{"compound": "BiNa", "space_group": "P4/mmm, no. 123", "system": "r2SCAN structure", "method": "LAK", "remark": "without dispersion, so weakly bound layers or chains may lie too far apart; the lattice has imaginary phonons at 295 K in one or more functionals", "ballistic conductance per area (across the (001) plane) [×10¹⁵ S/m²]": 0.253, "ballistic conductance per area (across the (100) plane) [×10¹⁵ S/m²]": 0.670, "ballistic conductance per area (across the (110) plane) [×10¹⁵ S/m²]": 0.758, "ballistic conductance per area (across the (101) plane) [×10¹⁵ S/m²]": 0.573, "ballistic conductance per area (across the (111) plane) [×10¹⁵ S/m²]": 0.708}
{"compound": "a-InGaZnO (In:Ga:Zn = 3:2:1)", "system": "O vacancy (charge +1; the missing O was bonded to 2 In and 2 Ga; nearest metals In at 2.1 Å, Ga at 2.3 Å, In at 2.3 Å, Ga at 2.4 Å and In at 3.0 Å)", "method": "r²SCAN", "remark": "not checked against measurements; a learned potential made the glass; it may ionize in a larger cell; this form is never the stable one in HSE06", "standard deviation of the whole ESR pattern from In, Ga and H hyperfine splittings [mT]": 341.4, "standard deviation of the whole ESR pattern from In, Ga and H hyperfine splittings (without the nucleus that adds most) [mT]": 58.1, "participation ratio of the spin (as a share of a cell of about 170 atoms)": 0.086}
{"compound": "an interstitial O2 molecule in amorphous InGaZnO4 of low density (5.53 g/cm³)", "system": "charge -2, as a peroxide ion, with O bonded to Ga at 1.93 Å, In at 2.22 Å, and O bonded to Zn at 2.07 Å, In at 2.20 Å", "method": "r²SCAN", "remark": "a learned potential made the glass", "O-O bond length [Å]": 1.478, "highest harmonic wavenumber of the defect's atoms, with the host held [cm-1]": 881, "mean Bader charge of that O [e]": -0.71}
{"compound": "the aqueous equilibrium [In(C3H2O4)(H2O)4]⁺ ⇌ [In(C3H2O4)(OH)(H2O)3] + H⁺", "system": "ligand, in any protonation state: malonate", "method": "PBE0-D3(BJ)/SMD//B3LYP-D4 with 12 explicit outer waters", "remark": "the same calculation in ωB97M-V/SMD missed its lab check; the method's mean absolute error on like measurements is 2.2 log units", "pKa at 25 °C": 3.3}
{"compound": "(101) face of alpha-cristobalite SiO2 carrying 4.9 hydroxyls per square nanometre as single silanols", "system": "adsorbed product of the step O-Sn(NMe2)3* → O-SnH(NMe2)2* + MeN=CH2 (earlier: Sn(NMe2)4 binds at O-H and loses NMe2 as HNMe2), coverage 0.61 per nm²", "method": "r2SCAN on r2SCAN+rVV10 geometries", "remark": "the product may have lower forms", "shift of the vacuum level by the adsorbate (relative to the adsorbate-free surface) [eV]": -1.02}
{"compound": "layer of F adatoms on Si-terminated ZrSi2(021) (lattice parameters c < a < b)", "system": "0.92 nm² cell", "method": "r2SCAN+rVV10//rev-vdW-DF2", "remark": "not checked against measurements; lies above a mixture of thinner and denser layers in rev-vdW-DF2", "mean formation energy per adsorbate (4.4 per nm², against F2(g)) [eV]": -4.29}
{"compound": "bixbyite In2O3", "space_group": "Ia-3, no. 206", "system": "Ni_In, S6-symmetric In site, charge +1, no free-carrier scattering", "method": "PBEsol (partly with r2SCAN force constants) + T-matrix and Boltzmann transport", "remark": "the same calculation in r2SCAN missed its lab check on dopants that give free carriers; the defect's scattering is probably a little low; the change in the bonds probably reaches beyond the atoms calculated", "threshold defect concentration (lowering the lattice thermal conductivity at 300 K by 10%) [cm⁻³]": 1.4e+20}
{"compound": "Si(111) surface with its remaining dangling bonds terminated by H", "system": "reaction SiH2Cl2(g) → SiH2Cl* + Cl* (dissociative adsorption) at two neighbouring top atoms (bare Si and bare Si), 1.15 nm² cell", "method": "r2SCAN+rVV10", "Si-Si distance at the transition state (a bond that the reaction forms) [Å]": 3.12, "Cl-Si distance at the transition state (a bond that the reaction forms) [Å]": 2.40, "Si-Cl distance at the transition state (a bond that the reaction breaks) [Å]": 2.18, "lower bound on the transition state's imaginary frequency [cm-1]": 59}
{"compound": "a-InGaZnO (In:Ga:Zn = 3:1:1)", "system": "O atom (bonded to 4 In; 3.95 Å from the defect) at interstitial H (charge +1; as a hydroxyl; nearest metals Zn at 2.4 Å, In at 2.6 Å, Ga at 2.7 Å, In at 3.1 Å and In at 3.1 Å)", "method": "r²SCAN", "remark": "not checked against measurements; a learned potential made the glass; without the cell's charged background, about 0.2 eV higher per unit of positive charge; with the core hole its sign may differ", "initial-state O 1s binding-energy shift (relative to its element's mean in the defect-free film) [eV]": 0.15, "initial-state O 1s binding-energy shift (relative to the same atom without the defect) [eV]": 0.31}
{"compound": "CHF3 adsorbed on hydroxylated monoclinic HfO2(-111), with 2.3 terminal OH, 2.3 bridging OH and 2.3 H2O per nm²", "system": "coverage 0.76 per nm², intact", "method": "r2SCAN+rVV10", "remark": "not checked against measurements", "adsorption energy (negative if bound) [eV]": -0.60}
{"compound": "gas-phase protolysis MoH2Cp2 + HCOOH → MoH2(HCOO)Cp + CpH", "method": "PBE0-D3(BJ)//ωB97X-D3(BJ)", "remark": "the same calculation in ωB97M-V missed its lab check on activation energies; the saddle lies below the separated products", "activation enthalpy at 298 K (from separated reactants, singlet path) [kJ/mol]": 133.2}
{"compound": "isolated system of one neutral vanadium atom and one neutral mercury atom", "system": "lowest electronic state found, head-on collision, by centre-of-mass energy", "method": "scalar-relativistic PBE0", "remark": "not checked against measurements", "distance of closest approach (at 1 eV) [Å]": 2.214, "distance of closest approach (at 3 eV) [Å]": 1.997, "distance of closest approach (at 10 eV) [Å]": 1.708, "distance of closest approach (at 30 eV) [Å]": 1.427, "distance of closest approach (at 100 eV) [Å]": 1.124, "distance of closest approach (at 300 eV) [Å]": 0.877}
{"compound": "gas-phase dissociation Mo(NCMe) → Mo + MeCN", "system": "NCMe: acetonitrile", "method": "B2GP-PLYP-D3(BJ)//ωB97X-D3(BJ)", "remark": "not checked against measurements", "bond dissociation energy at 0 K [eV]": 0.73}
{"compound": "elementary step SiI3N(CH3)2* + * → SiI2N(CH3)2* + I* on TaSi2(10-12) with Si termination", "method": "harmonic transition-state theory on rev-vdW-DF2", "remark": "this method missed its lab check on barriers", "log10 of the forward rate constant in s⁻¹ (200 °C)": 11.1, "log10 of the forward rate constant in s⁻¹ (300 °C)": 11.3, "log10 of the forward rate constant in s⁻¹ (400 °C)": 11.4, "log10 of the reaction probability per collision from the gas (300 °C)": -0.2}
{"compound": "initially bare Ag(100), after adsorbing 18.1 Br per nm²", "system": "removal of one surface atom as Ag(g), 1.33 nm² cell", "method": "RPBE//r2SCAN+rVV10", "remark": "not checked against measurements; a rebuilt layer, which a real surface needn't reach; an upper bound", "removal energy (at the easiest site found, with any ligands taken from the surface) [eV]": 2.47}
{"compound": "bare (0001) face of cobalt", "system": "MoCl5 adsorbed on a full inhibitor layer of (dimethylamino)trimethylsilane (bound by SiMe3(NMe2) → SiC5H14N* + ½ H2; 2.0 per nm²), 1.47 nm² cell", "method": "transition-state theory on rev-vdW-DF2//r2SCAN+rVV10", "remark": "not checked against measurements; the inhibitors move aside, over an unknown barrier; with estimated vibrations", "Arrhenius activation energy of molecular desorption (400 °C) [eV]": 3.85, "log10 of the rate constant of molecular desorption in s⁻¹ (250 °C)": -19.2, "log10 of the rate constant of molecular desorption in s⁻¹ (400 °C)": -10.9, "log10 of the rate constant of molecular desorption in s⁻¹ (550 °C)": -5.7}
{"compound": "a-Si3N4 with 4.3 NH2/nm² and 4.3 NH/nm²", "system": "reaction PH3 → PH2* + H* (with the H going to the surface's N, opening one of the surface's Si-N bonds), 1.16 nm² cell, gas at 10 Pa", "method": "transition-state theory on optB88-vdW//r2SCAN+rVV10", "remark": "r2SCAN+rVV10 missed its lab check on sticking probabilities; an unconfirmed saddle; its edge-sharing tetrahedra may be unusually reactive; one patch of a glass that a learned potential made; the product can fall back, so it assumes a further step that takes 1 s; the saddle may be that of another motion; the slab has a lower form; with estimated vibrations", "log10 of the net rate per site in s⁻¹, ignoring competing reactions (150 °C)": -12.5, "log10 of the net rate per site in s⁻¹, ignoring competing reactions (250 °C)": -12.3, "log10 of the net rate per site in s⁻¹, ignoring competing reactions (350 °C)": -12.1, "log10 of the net rate per site in s⁻¹, ignoring competing reactions (450 °C)": -12.0}
{"compound": "gas-phase SnH2I2 fragmenting into SnHI2 and atomic hydrogen", "method": "ωB97M-V//ωB97X-D3(BJ)", "remark": "not checked against measurements", "bond dissociation energy at 0 K [eV]": 2.91}
{"compound": "N on O's site in amorphous Ga2O3", "system": "at an O site originally bonded to Ga at 1.82 Å, Ga at 1.87 Å, Ga at 2.16 Å", "method": "HSE06", "remark": "a learned potential made the glass; not checked against measurements, and a related check on crystals missed; the RPA puts such levels lower in energy; one site in one model", "transition level below conduction band (+1/-1) [eV]": 1.64}
{"compound": "(0001)-oriented α-Al2O3 with a hydroxylated surface, 15.3 bridge-bonded OH per nm²", "system": "reaction O-H* + O-SiH2I* → (O)2SiH2* + HI (later ligand exchange; following O-H* + SiH2I2 → O-SiH2I* + HI; the grafted Si is bonded to one O of the surface), 1.37 nm² cell", "method": "r2SCAN+rVV10", "remark": "the saddle covers only part of the step", "Bader charge of the reacting H atom at the transition state [e]": 0.58, "Bader charge of the reacting Si atom at the transition state [e]": 2.81, "Bader charge of the reacting I atom at the transition state [e]": -0.58}
{"compound": "isolated system of one neutral sulfur atom and one neutral bromine atom", "system": "lowest electronic state found, relative to the separate atoms", "method": "scalar-relativistic MP2", "remark": "not checked against measurements", "interaction energy (1.5 Å apart) [eV]": 8.282, "interaction energy (1.6 Å apart) [eV]": 3.651, "interaction energy (1.8 Å apart) [eV]": -0.947, "interaction energy (2 Å apart) [eV]": -2.365}
{"compound": "p(2×2)-O/Ir(111) (0.25 ML, fcc hollow)", "system": "Br atom (bonded to H, and to Ir of the surface; donating an H bond to O) of intact adsorbed HBr, coverage 0.98 per nm²", "method": "r2SCAN ΔSCF on r2SCAN+rVV10 geometries", "remark": "at best metastable, as a reacted form is lower", "core-level Br 3d5/2 binding energy (from the Fermi level, calibrated to one measured line) [eV]": 70.23}
{"compound": "second intermediate in the aqueous cleavage of the Si-O bond of Si(OH)3-OH by HF with H3PO4", "system": "3 further explicit waters, etchant at 1 mol/L, its parts already together, associative path; at this point: adduct", "method": "ωB97M-V/SMD//B3LYP-D4", "Si-O Wiberg bond order (bond to the leaving group)": 0.41, "intrinsic atomic orbital charge on the central Si [e]": 1.93, "intrinsic atomic orbital charge on the leaving O [e]": -0.73, "Si-F Wiberg bond order (new bond)": 0.52}
{"compound": "Ti5Si3", "space_group": "P6_3/mcm, no. 193", "system": "copper diffusion by exchange with a vacancy, on Ti's site, paired with a vacancy of Ti", "method": "optB86b-vdW on r2SCAN geometries", "remark": "not checked against measurements", "solute-vacancy binding energy (positive if they attract) [eV]": 0.11}